Computed values

[r²SCAN] amorphous In-Ga-Zn-O (In:Ga:Zn = 2:1:1), O atom (bonded to 2 In and 2 Ga at 1.85 to 2.39 Å), defect-free, quenched sample 8 (remark: such values missed their lab check; a learned potential made the glass): NQCC C_Q for ¹⁷O = -3.05 MHz, asymmetry parameter η of the electric field gradient tensor = 0.55
[r²SCAN] amorphous In-Ga-Zn-O (In:Ga:Zn = 4:1:1), O atom (bonded to 2 In and 1 Ga; 3.33 Å from the defect) at interstitial H (charge -1; as H on metal; nearest metals Ga at 1.6 Å, In at 2.8 Å, In at 3.1 Å, In at 3.3 Å and Ga at 3.3 Å) (remark: such values missed their lab check; a learned potential made the glass; usually not the lowest form at this charge): NQCC C_Q for ¹⁷O = 4.09 MHz, asymmetry parameter η of the electric field gradient tensor = 0.33
[HSE06 on r2SCAN geometries] amorphous Ga-Zn oxide (Ga:Zn = 5:1), O atom (neighbours Ga at 1.89 Å (which has 4 O), Ga at 1.91 Å (5 O), Ga at 2.05 Å (5 O); 2.55 Å from the defect) at an O vacancy (charge +2; the missing O was bonded to 3 Ga and 1 Zn; nearest metals Ga at 1.9 Å, Ga at 2.3 Å, Zn at 2.5 Å, Ga at 2.8 Å and Ga at 3.0 Å) (remark: such values missed their lab check; a learned potential made the glass; includes a lasting rearrangement of the glass): NQCC C_Q for ¹⁷O = 7.12 MHz, asymmetry parameter η of the electric field gradient tensor = 0.75
[HSE06 on r2SCAN geometries] amorphous In-Ga-Zn-O (In:Ga:Zn = 1:1:2), O atom (bonded to 1 In, 1 Ga and 1 Zn; to 2 In, 1 Ga and 1 Zn without the defect; 2.63 Å from the defect) at an O vacancy with one H 3.1 Å away (charge -1; as H on metal; the missing O was bonded to 1 In, 1 Ga and 2 Zn; the metals nearest to the vacant site are In at 1.7 Å, In at 2.1 Å, Zn at 2.2 Å, Ga at 2.7 Å and Zn at 3.2 Å) (remark: such values missed their lab check; a learned potential made the glass; metals trap two of the electrons, and in HSE06 such forms are almost never as stable as charge +1; includes a lasting rearrangement of the glass; the sign means little, as η is near 1): NQCC C_Q for ¹⁷O = 3.69 MHz